Computed values

Task: estimate the DFT (r2SCAN) result for La3InSiTe7 (P63).
Answer: calculated Kane energy of the transition across the least direct gap 0.00 eV

Task: estimate the DFT (r2SCAN) result for CuSbTeSe (Cmc21).
Answer: calculated Kane energy of the transition across the least direct gap 0.39 eV

Task: estimate the r²SCAN+rVV10 result for NaDyS2 (R-3m) (remark: 4f levels left out).
Answer: calculated Kane energy of the transition across the least direct gap 2.52 eV

Task: estimate the DFT (r2SCAN) result for LaPSe4 (I41/acd).
Answer: calculated Kane energy of the transition across the least direct gap 0.35 eV

Q: What does DFT (r2SCAN) give for Ga2As2HBr (P3m1)?
A: The calculated Kane energy of the transition across the least direct gap is 4.02 eV.

Q: What does DFT (r2SCAN) give for Sn13O24 (P42/m) (gap: G0W0, wavelength: 589, thickness: 500)?
A: The calculated Kane energy of the transition across the least direct gap is 0.00 eV.

Task: estimate the r²SCAN+rVV10 result for chalcopyrite AgGaTe2.
Answer: calculated Kane energy of the transition across the least direct gap 3.41 eV

Q: What does DFT (r2SCAN) give for Hg2MoO4 (C2/c)?
A: The calculated Kane energy of the transition across the least direct gap is 1.74 eV.

Q: What does DFT (r2SCAN) give for K2Ti2O5 (C2/m) (gap: HSE06, wavelength: 589, thickness: 500)?
A: The calculated Kane energy of the transition across the least direct gap is 0.36 eV.

Task: estimate the DFT (r2SCAN) result for YZr3Pt4Sn3Sb (P-43m).
Answer: calculated Kane energy of the transition across the least direct gap 0.00 eV

Task: estimate the r²SCAN+rVV10 result for InSnAsSe (P3m1).
Answer: calculated Kane energy of the transition across the least direct gap 2.19 eV

Q: What does DFT (r2SCAN) give for MgGa2S4 (R-3m)?
A: The calculated Kane energy of the transition across the least direct gap is 0.62 eV.